DFT results

Q: What does r2SCAN+rVV10 give for KPd2Sb2 in C2/m, monoclinic?
A: The DOS(EF) (with SOC) is 0.35 per eV per atom.

Task: estimate the DFT-r2SCAN result for Cs3F9Hg2K in P-3m1, trigonal.
Answer: DOS(EF) (with SOC) 0.20 per eV per atom

Q: What does r2SCAN+rVV10 give for Bi2La4Ru in I4/mmm, tetragonal?
A: The DOS(EF) (with SOC) is 0.72 per eV per atom.

Q: What does r2SCAN+rVV10 give for BiInLa4N in Cmcm, orthorhombic?
A: The DOS(EF) (with SOC) is 0.74 per eV per atom.